First-principles data

1. slab of Si(110) whose top-layer atoms are each capped with one H, etch step (*Si)(*SiH)2SiF + HF(g) → (*SiH)2SiF2 + *SiH (HF breaking the Si-Si back bond), lateral cell size: 1.25 nm²: transition-state theory on rev-vdW-DF2//r²SCAN+rVV10 (remark: r2SCAN+rVV10 missed its lab check on barriers) log10 of the reaction rate per free site in s⁻¹ from the gas phase at 1 Torr and 25 °C -20.4, log10 of the reaction rate per free site in s⁻¹ from the gas phase at 1 Torr and 250 °C -10.3, log10 of the reaction rate per free site in s⁻¹ from the gas phase at 1 Torr and 600 °C -4.8, log₁₀[k(25 °C)/s⁻¹] for reaction from the adsorbed complex -15.3, log₁₀[k(250 °C)/s⁻¹] for reaction from the adsorbed complex -3.6
2. aqueous cleavage of the Al-O bond of [Al(OH)3-OSi(OH)3]⁻ (a cluster model of a silicate of Al) by F⁻, 3 additional explicit H₂O, etchant at 1 mol L⁻¹, path starting with binding of the new group at the metal center: ωB97M-V/SMD//B3LYP-D4 (remark: this method missed its lab check; continuum solvation is poor at so high a charge; includes the metal's uptake of water; the metal may hold too few waters; forms with a further bridge, which can be much lower, were left out) Gibbs free energy of the reactant complex relative to the separated reactants at 25 °C 19.3 kJ/mol, ΔG_TS1 relative to the sum of the isolated reactants (Al–F bond making, T = 25 °C) 37.9 kJ/mol, relative Gibbs energy ΔG of the intermediate (bond uncleaved, incoming non-water group bound to the metal, 25 °C, separated reactants as zero) 24.6 kJ/mol, ΔG_TS2 relative to the free reactants (Al-O breaking, T = 25 °C) 51.1 kJ/mol, Gibbs free energy of the product complex relative to the separated reactants at 25 °C 37.4 kJ/mol
3. gaseous HCOCl, name: formyl chloride: ωB97M-V//ωB97X-D3(BJ) IE_v 11.57 eV, adiabatic ionisation potential (AIP) 11.32 eV
4. monoclinic Hf0.5Zr0.5O2, space group P21/c, with Ge substituted on 6.25% of the cation sublattice, on a (001) polar-phase template at +2% epitaxial strain, in its own energetically favored orientation, one Hf15Zr15Ge2O64 quasirandom configuration: DFT-PBEsol (remark: not checked against measurements) energy above the polar Pca2_1 film -76.9 meV per formula unit
5. gas-phase reaction WOI → WI + O: ωB97M-V//PBE0-D3(BJ) (remark: not checked against measurements) reaction enthalpy Δ_rH at T = 298 K 705.1 kJ/mol
6. clean Si(001)-2×1, reaction Si3H8(g) → SiH(SiH3)2* + H* (dissociative adsorption; SiH(SiH3)2 goes to the Ge atom and H to the Si atom) at neighbouring atoms of two dimers in one row (bare Si and bare Ge), 2.36 nm² cell: transition-state theory on r²SCAN+rVV10 (remark: this method missed its lab check on barriers; a state with two lone dangling bonds may have a lower, spin-polarized form) lg(k/s⁻¹), adsorbed state → TS, at 800 °C 10.4, lg(k/s⁻¹), adsorbed state → TS, at 1000 °C 10.7
7. inverse perovskite Ti3InC, r2SCAN-relaxed structure: PBEsol + Boltzmann transport with a constant relaxation time (remark: the same calculation in r2SCAN missed its lab check on Hall coefficients for a constant mean free path) low-field ordinary Hall constant at 295 K (positive if hole-like) 1.87 ×10⁻¹⁰ m³/C
8. non-crystalline GeS2, reaction S-S + HF → S-F + H-S of one molecule with one S-S bond, at one 2.05 Å bond picked for a low transition state and as typical, with the attacked S bonded to 1 S and 1 Ge, and the leaving S to 1 S and 1 Ge at an angle of 100° to the bond: PBE0-D3(BJ) on r²SCAN+rVV10 geometries (remark: barely checked against measurements; a learned potential made the glass; other bonds change too; probably about 0.2 eV too low, to judge by coupled cluster on molecules; the highest of 2 saddles; a higher saddle may lie on the way) TS energy (relative to the isolated molecule and bare glass) 2.40 eV, E_TS − E(lowest state of the molecule beside the bond) 2.68 eV
9. boron interstitial in the subsurface region of Ta(110), B: 1.6 at./nm², strongest-binding site 2.15–4.3 Å deep: r²SCAN+rVV10 on rescaled rev-vdW-DF2 geometries (remark: the same calculation in rev-vdW-DF2 missed its lab check on pure metals) E_abs(B) vs. BH3(g) − 3/2 H2(g) (exothermic if < 0) -1.04 eV, relative energy (on-surface boron taken as zero) 0.19 eV
10. Ga–Sb bond oxidation in Ga(OH)2(H2O)-SbH2 (GaSb cluster model) by aqueous Br2, 3 further explicit waters, etchant at 1 mol/L: PBE0-D3(BJ)/SMD//B3LYP-D4 (remark: this method missed its lab check; includes the metal's uptake of water; the metal may hold too few waters) Gibbs free energy of the reactant complex relative to the separated reactants at 25 °C -6.4 kJ/mol, Gibbs free energy of the product complex relative to the separated reactants at 25 °C -265.2 kJ/mol
11. amorphous mixed oxide of indium, gallium and zinc in the atomic proportions 1:2:1, O atom (bonded to 2 In and 1 Ga; 2.99 Å from the defect) at an O vacancy holding one H (charge +1; as H on metal; the missing O was bonded to 2 In and 1 Ga; nearest metals In at 2.0 Å, In at 2.1 Å, Ga at 3.0 Å, In at 3.3 Å and Zn at 3.3 Å): LAK on r²SCAN geometries (remark: such values missed their lab check; a learned potential made the glass) ¹⁷O quadrupole coupling C_Q (eQV_zz/h) 5.86 MHz
12. H2S adsorbate on the Ti-terminated face of bare TiN(111), coverage 1.08 per nm², reacted: split into S (on Ti) and 2 × H (on Ti), 2 S-H bonds opened: r²SCAN+rVV10 (remark: this method missed its lab check; the slab's magnetism is unchecked; the slab's magnetism is probably much exaggerated; other products may be lower) reactive adsorption energy from the gas (negative if exothermic) -6.46 eV